Simulation summary

DFT-HSE06 predicts that rhombohedral BiAlO3 [R3c] (+2.4% uniaxial strain along [11-20]) has a mean lateral strain ε_lat of -0.545 %.
rev-vdW-DF2 gives Sn2S3Te [P3m1] (-1.5% strain applied along the [1-100] axis) a mean lateral strain ε_lat of 0.510 %.
DFT-r2SCAN predicts that Ir2NiCuAl2 [P4mm] (-1.2% strain applied along the [110] axis) has a mean lateral strain ε_lat of 0.344 %.
DFT-r2SCAN predicts that famatinite-type In3GaAs4 [I-42m] (-3% strain applied along the [001] axis) has a mean lateral strain ε_lat of 1.071 %.
r2SCAN+rVV10 gives ZrSn2PtS8 [P3m1] (+1% strain applied along the [1-100] axis) a mean lateral strain ε_lat of -0.285 %.
DFT-r2SCAN gives Ta6FeAlGa [P-6] (+1% strain applied along the [0001] axis) a mean lateral strain ε_lat of -0.366 %.
DFT-PBEsol gives TiCo8 [I4/mmm] (-1.6% strain applied along the [001] axis) a mean lateral strain ε_lat of 0.627 %.
DFT-r2SCAN predicts that SrCd5Bi4 [P-3m1] (+1% strain applied along the [11-20] axis) has a mean lateral strain ε_lat of -0.360 %.
DFT-r2SCAN predicts that GaCoF6 [R-3] (-0.75% strain applied along the [0001] axis) has a mean lateral strain ε_lat of 0.376 %.
DFT-PBEsol predicts that NaSn2As2 [R-3m] (-0.75% strain applied along the [1-100] axis) has a mean lateral strain ε_lat of 0.236 %.
DFT-HSE06 gives NaGeBiTe3 [P3m1] (-1% strain applied along the [0001] axis) a mean lateral strain ε_lat of 0.238 %.
DFT-HSE06 gives InGaO3 [P61] (-2% uniaxial strain along [0001]) a mean lateral strain ε_lat of 0.786 %.
DFT-r2SCAN gives BaCaMnCoO5 [I4/mmm] (+2% strain applied along the [001] axis) a mean lateral strain ε_lat of -0.160 %.
DFT-PBEsol gives LiSmPd2P2 [P-3m1] (-1.2% strain applied along the [1-100] axis) a mean lateral strain ε_lat of 0.435 %.
DFT-r2SCAN predicts that Pb3Sn3S4Se2 [P3m1] (-2% strain applied along the [11-20] axis) (remark: doubtful: the cells may differ in a second way, such as a distortion that only some of them made, so their differences needn't come from the stated change) has a mean lateral strain ε_lat of 1.165 %.
DFT-r2SCAN gives NbVO5 [P4/nmm] (+1% strain applied along the [001] axis) a mean lateral strain ε_lat of -0.184 %.
r2SCAN+D3(BJ) gives HfTaSnTe6 [P3m1] (+1% strain applied along the [11-20] axis) a mean lateral strain ε_lat of -0.270 %.
DFT-r2SCAN predicts that GeSi3C3Sn [P3m1] (-3% strain applied along the [0001] axis) has a mean lateral strain ε_lat of 0.538 %.
DFT-PBEsol predicts that Co5Ni2Si2Ge2 [P3m1] (-1% uniaxial strain along [11-20]) has a mean lateral strain ε_lat of 0.399 %.
DFT-r2SCAN gives CoPt2Ni3Si6 [P4mm] (+0.5% uniaxial strain along [110]) a mean lateral strain ε_lat of -0.092 %.
DFT-HSE06 gives MgCd4S4Te [R3m] (-1.2% strain applied along the [0001] axis) a mean lateral strain ε_lat of 0.357 %.
DFT-HSE06 predicts that tetragonal CaTiO3 (+1.5% strain applied along the [110] axis) has a mean lateral strain ε_lat of -0.295 %.
DFT-r2SCAN gives Ca5Au4Mg [P4/mmm] (-1.2% uniaxial strain along [001]) a mean lateral strain ε_lat of 0.358 %.
rev-vdW-DF2 gives CoNiCl6 [P-31m] (+2% uniaxial strain along [0001]) a mean lateral strain ε_lat of -0.237 %.